| crystal | space group | system | theory | remark | E_seg per P atom (bulk → relaxed cleavage surface, negative values weaken cohesion) [eV] | relative change in relaxed work of separation with respect to the pure crystal [%] | relaxed work of separation W_sep (both surfaces combined) [J/m²] |
|---|---|---|---|---|---|---|---|
| Ge | Fd-3m | cleavage through a sheet of P on Ge sites in the (111) plane, 1.79 P per nm² or 1 per 4 primitive cells of the plane, neutral cell, cut between atomic planes 2.46 Å apart | r2SCAN+rVV10 on r2SCAN geometries | not checked against measurements; less certain, as the guest may lift the face's reconstruction | -1.29 | -14.3 | 2.22 |